N at the coincidence interface between Cu(111) and bilayer graphene, most stable site, one solute atom per 0.66 nm², matched at 12:13 surface cells, rotated by 16.1°, graphene strained by -1.5% and -1.5% by r2SCAN+rVV10 (remark: an idealized interface, with no sites tried inside the graphene) => solute-to-nearest-Cu distance for the N solute 1.80 angstrom, Bader partial charge of the N impurity atom -1.00 e, magnetic moment of the N solute (Hirshfeld) 0.00 μ_B, volume of the Voronoi polyhedron around the N solute 11.4 Å³